{"compound": "bare bixbyite Y2O3(111)", "system": "O atom (in C2H5O; bonded to C, and to 2 Y of the surface) of reacted EtOH (split into C2H5O (on Y) and H (on O)), coverage 0.52 per nm²", "method": "HSE06 ΔSCF on r2SCAN+rVV10 geometries", "remark": "not checked against measurements; other products may be lower", "core-level O 1s binding-energy shift (relative to O bonded to H and C in gaseous EtOH) [eV]": -3.35}
{"compound": "hydroxylated α-cristobalite SiO2(101) (single silanols, 4.9 OH/nm²)", "system": "band of the O-H stretch of weakly hydrogen-bonded OH bonded to Hf and Si (one mode per cell) at the reacting site after the step Ga-O-H* + HfCl4 → Ga-O-HfCl3* + HCl (earlier: GaMe3 binds at O-H and loses Me as CH4, then H2O replaces the grafted group's Me with OH, releasing CH4 (twice)), 1.6 nm² cell", "method": "rev-vdW-DF2", "remark": "the product may have lower forms", "mean length of the stretching bonds [Å]": 0.990}
{"compound": "gas-phase dissociative ionization e⁻ + Co(NH2)(chd) → Co(chd) + NH2⁺ + 2 e⁻", "system": "chd: 1,3-cyclohexadiene", "method": "CCSD(T)//ωB97X-D3(BJ)", "remark": "not checked against measurements; a ground state's spin is unsure; spin-contaminated", "thermochemical threshold energy at 0 K [eV]": 14.74}
{"compound": "initially bare Ag(111), after adsorbing 3.5 S per nm²", "system": "reaction S(g) → S(surface), 0.86 nm² cell", "method": "r2SCAN+rVV10", "remark": "this method missed its lab check", "mean reaction energy (from zero up to this coverage) [eV]": -3.85}
{"compound": "interstitial F at the coincidence interface of tetragonal MoSi2(110) with TiN(001)", "system": "one solute atom per 1.06 nm², matched at 6:12 surface cells, rotated by 1.7°, TiN strained by 2.7% and -3.8%", "method": "PBEsol", "remark": "the same calculation in r2SCAN missed its lab check; an idealized interface, with no sites tried inside the TiN", "Rice-Wang change in the work of separation per solute atom (negative if embrittling) (solute on the TiN fracture surface) [eV]": -2.76}
{"compound": "adsorbed SiH4 → adsorbed SiH3 + adsorbed H on Co/Si-terminated CoSi(100) bearing 0.6 iPr-dad ligands per nm²", "system": "1.56 nm² cell, iPr-dad: 1,4-diisopropyl-1,4-diazabutadiene", "method": "rev-vdW-DF2", "remark": "the saddle has no imaginary mode on a rigid slab; the saddle is mainly another motion than the bond's breaking", "Si-H distance in the transition state (breaking bond) [Å]": 1.97, "net Bader charge on the adsorbate in the transition state [e]": -0.12, "zero-point correction to the forward barrier [eV]": -0.04}
{"compound": "reaction Ti(N(CH3)2)4(g) → Ti(s) + 4 HCN(g) + 2 H2(g) + 4 CH4(g)", "method": "r2SCAN+rVV10//rev-vdW-DF2", "remark": "this method missed its lab check, putting depositions too far uphill", "electronic reaction energy [eV]": 7.66, "reaction free energy with each gas at 1 bar (200 °C) [eV]": 0.61, "reaction free energy with each gas at 1 bar (300 °C) [eV]": -0.65, "reaction free energy with each gas at 1 bar (400 °C) [eV]": -1.91}
{"compound": "α-Ga2O3 (R-3c) with Ce on 6.25% of the Ga sites (2.6×10²¹ cm⁻³)", "system": "periodic array of neutral dopants, at the undoped r2SCAN lattice, no spin-orbit coupling", "method": "LAK on r2SCAN geometries", "remark": "not checked against measurements; dopant states pin the Fermi level, so the carrier count is an estimate", "mean energy of the minority-spin Ce f level in the conduction band (above the valence band edge) [eV]": 6.71, "bottom of the minority-spin Ce f level in the conduction band (above the valence band edge) [eV]": 6.31, "top of the minority-spin Ce f level in the conduction band (above the valence band edge) [eV]": 7.80, "filling of the minority-spin Ce f level in the conduction band [%]": 0.0, "share on Ce of the minority-spin Ce f level in the conduction band [%]": 86}
{"compound": "SiH3 adsorbed on Si-terminated MnP-type RhSi(011) (axes b < a < c) precovered with 4.4 CH2CHCH2 per nm²", "system": "1.58 nm² cell", "method": "r2SCAN+rVV10//rev-vdW-DF2", "remark": "the same calculation in rev-vdW-DF2 missed its lab check on clean surfaces; an adsorbed state may be short-lived", "change in adsorption energy from the clean surface (positive if weaker) [eV]": 0.31}
{"compound": "amorphous In-Ga-Zn oxide (In:Ga:Zn = 1:4:1)", "system": "Ga atom (bonded to 4 O at 1.83 to 1.91 Å), defect-free, quenched sample 5", "method": "LAK on r2SCAN geometries", "remark": "such values missed their lab check; a learned potential made the glass; the sign means little, as η is near 1", "quadrupole coupling C_Q of ⁷¹Ga [MHz]": -15.5}
{"compound": "the product complex of the gas-phase protolysis Ru(CH2CHCH2)2(cod) + HCl → Ru(CH2CHCH2)(cod)Cl + CH3CHCH2", "system": "singlet; cod: 1,5-cyclooctadiene", "method": "r2SCAN-D4//ωB97X-D3(BJ)", "remark": "not checked against measurements", "enthalpy at 298 K relative to the separated reactants [kJ/mol]": -66.5}
{"compound": "H2O* on Rh(211) at an acac precoverage of 1.7 nm⁻²", "system": "1.78 nm² cell, acac: acetylacetonate", "method": "r2SCAN+rVV10//rev-vdW-DF2", "remark": "the same calculation in rev-vdW-DF2 missed its lab check on clean surfaces; the slab's lower magnetic state isn't used", "adsorption energy (negative if bound) [eV]": -1.02}
{"compound": "(100)-oriented orthorhombic Hf0.5Zr0.5O2 on amorphous SiO2", "system": "Zr atom (bonded to 7 O at 2.01 to 2.63 Å; 2.5 Å from the defect's centre; 1.5 Å into the orthorhombic Hf0.5Zr0.5O2 from the interface) at an O vacancy with added N (charge +3; spin moment 2 μB; 0.1 Å into the orthorhombic Hf0.5Zr0.5O2 from the interface) in a stack", "method": "HSE06", "remark": "one small model of the interface; the alloy is an ordered stand-in; includes a wider rearrangement of the stack; atoms move off their sites", "intrinsic-atomic-orbital (IAO) charge of Zr (ground state) [e]": 1.61}
{"compound": "loss of one F atom from adsorbed Al(C2H5)F to the Al/Ru-terminated RuAl(110) surface, leaving Al(C2H5)* and F*", "method": "optB88-vdW//rev-vdW-DF2", "remark": "this method puts whole depositions too far uphill", "reaction energy (each species adsorbed separately) [eV]": 0.50}
{"compound": "amorphous Ga-Zn-O with Ga:Zn = 2:1", "system": "Zn atom (bonded to 4 O; to 5 O without the defect; 2.33 Å from the defect) at an O vacancy (charge 0; the missing O was bonded to 2 Ga and 2 Zn; nearest metals Zn at 2.1 Å, Ga at 2.2 Å, Ga at 2.2 Å, Zn at 2.3 Å and Ga at 3.5 Å)", "method": "r2SCAN", "remark": "such values missed their lab check; a learned potential made the glass", "quadrupole coupling C_Q of ⁶⁷Zn [MHz]": -24.0, "field-gradient asymmetry η": 0.12}
{"compound": "gallium mononitride (GaN)", "system": "(P_N–V_N) defect complex, charge +1, C1 symmetry, atom: the defect's P, with 4 Ga as neighbours", "method": "r2SCAN", "on-site force constant (stiffest axis, with all other atoms held) [eV/Å²]": 22.2, "on-site force constant (middle axis, with all other atoms held) [eV/Å²]": 21.5, "on-site force constant (softest axis, with all other atoms held) [eV/Å²]": 18.9}
{"compound": "reaction SiH4* + Cl* → SiH3* + HCl* on Si-terminated IrSi(011) (axes b < a < c) precovered with 8.9 Cl per nm²", "system": "1.57 nm² cell", "method": "r2SCAN+rVV10//rev-vdW-DF2", "remark": "the same calculation in rev-vdW-DF2 missed its lab check on clean surfaces' barriers; DFT didn't follow the whole path", "reverse activation barrier from the separately adsorbed products [eV]": 1.57, "energy of the transition state less that on the clean surface, both relative to the gas [eV]": 0.43}
{"compound": "the gas-phase protolysis NiCl2 + (CH3)3CNH2 → Ni((CH3)3CNH)Cl + HCl", "method": "collision-limit rate theory on ωB97M-V//ωB97X-D3(BJ)", "remark": "this method missed its lab check on rates; no saddle was found, and the real rate may be far lower; the pair may be trapped as a complex", "log10 of an upper bound on the reaction probability per collision (100 °C, high-pressure limit)": -8.7, "log10 of an upper bound on the reaction probability per collision (200 °C, high-pressure limit)": -6.9, "log10 of an upper bound on the reaction probability per collision (300 °C, high-pressure limit)": -5.8, "log10 of an upper bound on the reaction probability per collision (400 °C, high-pressure limit)": -5.0}
{"compound": "Mo(110) (clean surface)", "system": "C atom (in C6H6N; bonded to H and 2 C, and to Mo of the surface; C-C 1.43 to 1.46 Å, C-surface Mo 2.25 Å; one of 2 alike) of the adsorbed product of the step aniline → NHPh* + H* (aniline dissociates at a bond to H), coverage 0.89 per nm²", "method": "r2SCAN ΔSCF on r2SCAN+rVV10 geometries", "remark": "not checked against measurements; the product may have lower forms", "core-level C 1s binding-energy shift (relative to C bonded to H and 2 C in gaseous aniline, C-C 1.39 to 1.40 Å, after adding the adsorbate-free surface's work function) [eV]": -1.29, "initial-state part of the C 1s shift (relative to C bonded to H and 2 C in gaseous aniline, C-C 1.39 to 1.40 Å, after adding the adsorbate-free surface's work function) [eV]": 1.47, "final-state (screening) part of the C 1s shift (relative to C bonded to H and 2 C in gaseous aniline, C-C 1.39 to 1.40 Å, after adding the adsorbate-free surface's work function) [eV]": -2.76}
{"compound": "vapor-phase protonolysis of Al(CH3CH(CH3)O)(CH3)(OH) with H2O, yielding Al(CH3CH(CH3)O)(OH)2 + CH4", "method": "ωB97X-D3(BJ)", "reaction entropy at 298 K and 1 bar [J/(mol K)]": -23.1, "zero-point contribution to the reaction enthalpy [kJ/mol]": 4.3}
{"compound": "3C-carborundum", "system": "Au_i", "method": "r2SCAN", "remark": "the spin is unsure; a lower state may be missing; the guest may have taken a host atom's site", "unpaired electrons (charge +2)": 1, "local moment on the Au atom (charge +2, in its PAW sphere) [μB]": 0.13}
{"compound": "gas-phase dissociation ZrCl3(dmae)⁺ (rearranged) → ZrCl3 + dmae⁺ (rearranged)", "system": "dmae: 2-dimethylaminoethoxo", "method": "ωB97M-V//ωB97X-D3(BJ)", "remark": "not checked against measurements", "dissociation energy at 0 K [eV]": 1.87}
{"compound": "substitutional tungsten (W_Ga) with additional hydrogen near the a-HfO2/a-InGaZnO4 heterointerface", "system": "2.8 Å into the amorphous InGaZnO4 from interface 1", "method": "r2SCAN", "remark": "one site in one model; includes a wider rearrangement of the stack; an unsure charge correction; its depth differs with its charge; not checked against measurements", "binding energy (positive if bound) relative to a free H atom (Fermi level at the VBM of amorphous InGaZnO4) [eV]": 4.58, "binding energy (positive if bound) relative to a free H atom (Fermi level at mid-gap of amorphous InGaZnO4) [eV]": 3.82, "binding energy (positive if bound) relative to a free H atom (Fermi level at the CBM of amorphous InGaZnO4) [eV]": 3.07}
{"compound": "post-reaction complex of the silylation HfF4 + Si2Cl6 → Hf(SiCl3)F3 + SiCl3F in the gas phase", "system": "singlet", "method": "ωB97X-D3(BJ)", "entropy at 298 K and 1 bar relative to the separated reactants [J/(mol K)]": -148.6, "Hf-Cl distance (additional bond between the two reactants) [Å]": 2.67, "Hf-Cl Mayer bond order (additional bond between the two reactants)": 0.42, "total Hirshfeld charge on the first reactant's atoms [e]": -0.19}